Simulation summary

Calculations on ZnGe3As2 in Cmc21 (temperature: 300) with Boltzmann equation in PET-MAD, on a structure that the potential relaxed and DFT didn't yield a fractional contribution of the wave-like channel to κph at T = 300 K from the BTE using a machine-learning potential (MLP) of 1.41 %, a MLIP-BTE ratio of four-phonon to total scattering for heat-conducting modes at T = 300 K of 9.4 %, a mean free path above which phonons carry half of the heat at 300 K (Boltzmann transport, machine-learned potential) of 111.6 nm, a κL along a at 300 K (MLIP, BTE) of 15.09 W/mK, a BTE-calculated LTC along the b axis at 300 K using a machine-learning force field (MLFF) of 14.41 W/mK and a lattice thermal conductivity along [001] at 300 K obtained by solving the BTE with MLIP force constants of 14.01 W/mK. Calculations on Bi2Au3Lu3Sb2 in #199 (temperature: 600, bands: hse06, carriers: holes, doping: 19) with strained cells' levels (r²SCAN, without spin-orbit coupling) yield a hole deformation potential of 0.8 eV. Calculations on the Sn3P4(111) surface in #215 with r2SCAN meta-GGA (remark: may be polar) yield a surface energy γ of 0.6 J/m². With HSE06 hybrid DFT, we obtain for CrVO4H2 in #31 a calculated bandgap of 2.4 eV.